Simulation summary

When AgZn3InTe5 (P1) is calculated with PBEsol, the volume is 29.8 Å³ per atom. We ran r2SCAN on TiIrSi2 (Pmn2_1) and found that its volume is 14.0 Å³ per atom.